Computed values

Within r²SCAN, the recoil ejection of Mo from the surface of bare Mo(100) (kick 25° from the outward normal at a random open azimuth to the Mo atom, which has 9 Mo-Mo bonds to the surface and is outermost, 0.79 nm² cell at 0 K) is found to have a ⟨d(Mo-Mo)⟩ to the surface before the kick of 2.92 Å, an initial Bader charge of the Mo recoil atom of -0.09 e and a mean Bader charge on the bonded Mo neighbors before the kick of -0.02 e.
Ir(C2H4)2Cp adsorbed on Ir(211) was studied in detailed balance with unit sticking on RPBE//rev-vdW-DF2 (remark: the same calculation in rev-vdW-DF2 missed its lab check on binding energies; an adsorbate's ring lies on the surface, and has nearly left its metal; some starts fell apart, so it may be short-lived), where its log10 k_des(200 °C) in s⁻¹ equals -7.2, its log10 k_des(300 °C) in s⁻¹ equals -2.7 and its log10 k_des(400 °C) in s⁻¹ equals 0.4.
Within rev-vdW-DF2, a cluster of 5 tungsten atoms on the otherwise adsorbate-free (110) face of rutile TiO2 (best structure from the search, no reaction with the substrate) (remark: the same calculation in r2SCAN+rVV10 missed its lab check; depends on the slab's thickness) is found to have a formation energy per atom with respect to bulk metal of 2.29 eV and a cohesive energy per atom of the adsorbed cluster, including its bonding to the surface, vs. free atoms (positive = bound) of 6.45 eV.
the second transition state of Sn-O bond rupture in the wet etching of SnO2 by aqueous HF2⁻ (cluster model Sn(OH)3-OSn(OH)3) (6 further explicit waters, etchant at 1 mol/L, a path on which the metal first binds the new group; at this point: Sn-F forms) was studied in B3LYP-D4/C-PCM, where its Sn–O distance to the leaving group equals 2.105 Å, its imaginary frequency magnitude equals 90 cm-1, its interatomic distance r(Sn-F) for the developing bond equals 3.029 Å and its angle of the bond being formed to the leaving-group bond equals 84 degrees.